Calculated properties

TASK predicts that rhombohedral AlSbTeZn (R3m) has an electron effective mass of 0.18 electron masses.
vdW-DF2 predicts that rhombohedral Ca2HgSe4Zn (R3m) has an electron effective mass of 0.09 electron masses.
SCAN predicts that Fr2K6Te3Se (Fmm2) has an electron effective mass of 0.31 electron masses.
DFT (LDA) predicts that rhombohedral InO4ScZn (R3m) has an electron effective mass of 0.26 electron masses.
DFT (PBEsol) gives monoclinic O8Se3Te (Pm) (remark: doubtful) an electron effective mass of 1.50 electron masses.
rVV10 gives rhombohedral BrH2La (R-3m) an electron effective mass of 2.80 electron masses.
DFT (LDA) predicts that tetragonal AgAl2AuS4 (I-4) has an electron effective mass of 0.18 electron masses.
DFT (PBEsol) gives orthorhombic AlB2GaP4 (Amm2) (remark: doubtful) an electron effective mass of 0.48 electron masses.
PBEsol+D3(BJ)+SOC predicts that RbCsTe (P4/nmm) has an electron effective mass of 0.27 electron masses.
DFT (LDA) gives CdSnGeO2Br2 (Cm) an electron effective mass of 0.41 electron masses.
HISS gives monoclinic AsCa2Mg2P2SbSr2 (Cm) an electron effective mass of 0.33 electron masses.
DFT (PBEsol) predicts that triclinic Ag2BeSeSnTe3 (P1) (remark: doubtful: the gap is so narrow that the bands may be inverted) has an electron effective mass of 0.19 electron masses.